DFT results

Crystal & Space group & Functional & Static dielectric constant \\
\hline
tetragonal Zr₂NiRuSb₂ & I4̄2d, No. 122 & r2SCAN meta-GGA & 25.4 \\